Calculated properties

[Au(H2O)2]⁺(aq) + C3H4N2(aq) ⇌ [Au(C3H4N2)(H2O)]⁺(aq) + H2O, ligand, in any protonation state: pyrazole
functional: ωB97M-V/SMD//B3LYP-D4 with no outer waters
remark: this method missed its lab check; the method's mean absolute error on like measurements is 8.1 log units
log10 of the stability constant at 25 °C: 10.7
standard reaction Gibbs energy at 25 °C: -61.0 kJ mol⁻¹

atomic Co adsorbed on Co/Si-terminated CoSi(100)
functional: optB88-vdW//rev-vdW-DF2
remark: the same calculation in rev-vdW-DF2 missed its lab check
formation energy against Co(s): 1.08 eV

individual Pd atom on the (111) surface of Cu
functional: transition-state theory on RPBE with r²SCAN+rVV10's prefactor
remark: the same calculation in r2SCAN+rVV10 missed its lab check on barriers; only a scale, as the barrier is under 3 kT
rate constant k_hop(25 °C) per path, easiest direction: 4e+11 s⁻¹
rate constant k_hop(100 °C) per path, easiest direction: 5.5e+11 s⁻¹
rate constant k_hop(250 °C) per path, easiest direction: 7.7e+11 s⁻¹
rate constant k_hop(400 °C) per path, easiest direction: 9.4e+11 s⁻¹

Ga adatom on free-standing 1L 1H-WSe2 with a WSe6 nanopore (one W and all six Se bonded to it absent)
functional: rev-vdW-DF2 on r²SCAN+rVV10 geometries
remark: the same calculation in r2SCAN+rVV10 missed its lab check; the empty opening is metastable
adsorption energy at the most stable site, relative to the isolated atom (positive = bound): 5.25 eV
energy at the global minimum site vs. adatom on the pristine sheet: -4.49 eV

Al-substituted polar orthorhombic ZrO2 with Al on 6.25% of cation sites and 1.56% of the O sites vacant to compensate it, Zr30Al2O63 SQS supercell, one configuration, matched to the polar phase's (001) plane at -2% biaxial strain, own lowest-energy orientation
functional: HSE06 on r²SCAN+rVV10 geometries
remark: not checked against measurements
HOMO offset relative to the polar Pca2_1 film, with levels aligned at the anions: -0.10 eV
ΔEC relative to the polar Pca21 film (aligned at the anions): -0.16 eV

β-Si3N4(0001) with 6.0 OH and 6.0 NH per nm², reaction O-H* + Ru(PhEt)(Et-chd) → O-Ru(PhEt)(Et-chd·H)* (Ru(PhEt)(Et-chd) = (1-ethyl-1,4-cyclohexadiene)(ethylbenzene)ruthenium), 1.50 nm² cell
functional: optB88-vdW//r²SCAN+rVV10
remark: not checked against measurements; the slab has a lower form
energy change of reaction from isolated reactants to adsorbed products: -0.60 eV

amorphous InGaZnO4 (a-InGaZnO4), O atom (bonded to 3 In and 1 Zn; 3.20 Å from the defect) at an O vacancy (charge +2; the missing O was bonded to 1 In, 1 Ga and 1 Zn; nearest metals In at 1.7 Å, Zn at 2.1 Å, Zn at 3.0 Å, Ga at 3.1 Å and Ga at 3.4 Å)
functional: HSE06 on r²SCAN geometries
remark: such values missed their lab check; a learned potential made the glass; includes a lasting rearrangement of the glass
C_Q (e²qQ/h) of ¹⁷O: -2.00 MHz

dissociative electron attachment to gas-phase Mo(CO)2(NO) producing Mo(CO)2⁻ and NO
functional: r²SCAN-D4//ωB97X-D3(BJ)
remark: not checked against measurements
0 K thermochemical threshold energy: 1.79 eV

Al2Ti (#65), single Ti self-diffusion hop by the vacancy mechanism, 2.99 Å hop, jump vector (0.5, 0.19, 0) in fractional coordinates, a < b
functional: RPBE
remark: not checked against measurements; not relaxed in its magnetic state
migration energy Em: 2.22 eV

isolated Mn⁰–Nb⁰ atom pair, different orbitals for different spins, lowest state found
functional: scalar-relativistic r²SCAN
remark: spin-contaminated, so the true ground state's may differ
net unpaired electron count at an internuclear distance of 1.2 Å: 0.00
net unpaired electron count at an internuclear distance of 1.3 Å: 0.00
net unpaired electron count at an internuclear distance of 1.4 Å: 0.00
net unpaired electron count at an internuclear distance of 1.5 Å: 0.00
net unpaired electron count at an internuclear distance of 1.6 Å: 0.00
net unpaired electron count at an internuclear distance of 1.8 Å: 0.00

Ce:Hf0.5Zr0.5O2 in the non-polar Pbcn phase, 6.25% Ce on cation sites, unstressed, disorder represented by a single Hf15Zr15Ce2O64 quasirandom cell
functional: HSE06 on r²SCAN+rVV10 geometries
remark: not checked against measurements
calculated energy band gap (counting any defect levels): 4.17 eV

an O vacancy near the interface of HfO2/SiO2 on Si0.75Ge0.25(001) strained to Si, 0.1 Å into the amorphous SiO2 from interface 1, the upper (001) face of Si0.75Ge0.25 against SiO2, at a site bonded to 2 Si
functional: HSE06
remark: one site in one model
net spin moment, q = -1: 1 μ_B
shortest Si–Si internuclear distance across the vacancy with defect charge q = -1: 4.34 Å
largest atomic Hirshfeld spin population, on Si, charge state -1: 0.50 μ_B

TaBr4 adsorbed on the (110) facet of Al3Ta with Al as the terminating layer
functional: optB88-vdW//rev-vdW-DF2
remark: the same calculation in rev-vdW-DF2 missed its lab check
adsorption energy E_ads (negative = bound): -3.37 eV
formation energy with Ta(s), HBr(g) and H2(g) as reference states: -6.01 eV

pristine Al(111), Hf atom (bonded to 4 N, and to 2 Al of the surface) of intact adsorbed Hf(NMe2)4, surface coverage 0.91 nm⁻²
functional: PBEsol ΔSCF on r²SCAN+rVV10 geometries
remark: its lab check passed, but had no case like this; its calibration, in a metal, may not carry over; less sure for a transition metal in a compound
Fermi-referenced Hf 4f7/2 XPS binding energy calibrated to a single measured peak: 15.54 eV

the reaction AlClF* → AlF* + Cl* on Al/Co-terminated CoAl(110)
functional: harmonic transition-state theory on rev-vdW-DF2
remark: this method missed its lab check on barriers
base-10 logarithm of the forward reaction rate constant in s⁻¹ at 200 °C: 10.6
base-10 logarithm of the forward reaction rate constant in s⁻¹ at 300 °C: 10.9
base-10 logarithm of the forward reaction rate constant in s⁻¹ at 400 °C: 11.1
log10 of the reverse rate coefficient in s⁻¹ per surface site at 300 °C, for unit coverages of the reacting species: 8.6

the gas-phase dissociative electron attachment e⁻ + BeS → Be + S⁻
functional: ωB97M-V//ωB97X-D3(BJ)
remark: not checked against measurements
0 K thermochemical threshold energy: 1.18 eV

gas-phase reaction AlH2(CH3) → AlH2 + CH3
functional: rev-vdW-DF2//PBE0-D3(BJ)
remark: not checked against measurements
ΔrH(298 K): 328.8 kJ mol⁻¹

amorphous In-Ga-Zn oxide (In:Ga:Zn = 1:3:2), O atom (bonded to 3 Ga; 2.59 Å from the defect) at an O vacancy holding two H (charge +2; as one H on metal and a hydroxyl; the missing O was bonded to 2 Ga and 1 Zn; nearest metals Ga at 1.9 Å, Ga at 2.0 Å, Zn at 2.9 Å, Ga at 3.3 Å and Ga at 3.3 Å)
functional: LAK on r²SCAN geometries
remark: such values missed their lab check; a learned potential made the glass
C_Q (e²qQ/h) of ¹⁷O: 4.69 MHz

Rh (Fm-3m), P migration by the interstitial mechanism
functional: r²SCAN+rVV10 on rescaled r²SCAN geometries
remark: not checked against measurements; the small cell strains the saddle, raising its energy
migration energy for three-dimensional diffusion excluding zero-point energy: 2.17 eV
3D diffusion barrier with r2SCAN zero-point correction: 2.15 eV

WC (#187), unsupported (10-10) film with a thickness of 1.77 nm, made, C-terminated upper face, dissimilar lower face, 14 atomic layers, I ∥ [0001] at 300 K
functional: PBEsol on rescaled r²SCAN geometries
remark: not checked against measurements; functionals differ widely on its moments
conductance per unit width in the ballistic limit (Fermi energy shifted by -0.2 eV): 11.9 G₀/nm
conductance per unit width in the ballistic limit (Fermi energy shifted by -0.1 eV): 12.6 G₀/nm
conductance per unit width in the ballistic limit (Fermi energy shifted by +0.1 eV): 12.0 G₀/nm
conductance per unit width in the ballistic limit (Fermi energy shifted by +0.2 eV): 11.4 G₀/nm

amorphous InGaZnO_x (In/Ga/Zn molar ratio 3/1/1), Ga atom (with a share of the trapped electrons; neighbours O at 1.83, 1.85 and 1.90 Å; nearest metal In at 2.64 Å; 2.47 Å from the defect) at an O vacancy holding one H (charge -1; as H on metal; the missing O was bonded to 2 In and 2 Zn; nearest metals Zn at 2.0 Å, In at 2.3 Å, In at 2.4 Å, Ga at 2.5 Å and Zn at 2.6 Å)
functional: r²SCAN
remark: a learned potential made the glass; it may ionize in a larger cell; metals trap two of the electrons, and in HSE06 such forms are almost never as stable as charge +1
excess s-electron population in the atomic sphere over that of the same atom in the absence of the defect: 0.07

reaction [AlH(CH3)2]3(g) + RuO4(g) → RuAl(s) + 2 Al(CH3)3(g) + 5/4 O2(g) + 3/2 H2O(g)
functional: rev-vdW-DF2
remark: this method missed its lab check, putting depositions too far uphill
ZPE-uncorrected reaction energy (electronic energies only): -0.35 eV
reaction free energy ΔG(T = 200 °C, pi = 1 bar for each gas): -2.25 eV
reaction free energy ΔG(T = 300 °C, pi = 1 bar for each gas): -2.67 eV
reaction free energy ΔG(T = 400 °C, pi = 1 bar for each gas): -3.08 eV

NiAl (#221), unsupported (110) film with a thickness of 0.61 nm, made, slab of 3 atomic layers, ordered F adlayer (8.6 atoms/nm²) on the top surface, 300 K, transport along [001]
functional: RPBE on rescaled r²SCAN geometries
remark: not checked against measurements
ballistic conductance per unit width G/W: 6.54 G₀/nm
ballistic electrical conductance divided by cross-section area: 0.819 ×10¹⁵ S/m²
ballistic conductance per area normalized to the bulk value: 0.848
fraction of bulk conductivity at the same constant scattering time: 0.493
ballistic conductance relative to the clean film along the same crystal direction: 0.708

the aqueous reaction Br2 + Ga(OH)2(PH2)(H2O) → PH2Br + GaBr(OH)2(H2O), undissociated molecules at 1 mol/L in pure water, no explicit solvent
functional: DLPNO-CCSD(T)/CBS//B3LYP-D4 plus ωB97M-V/SMD solvation
remark: checked against only a few measurements
ΔG at 25 °C: -200.7 kJ mol⁻¹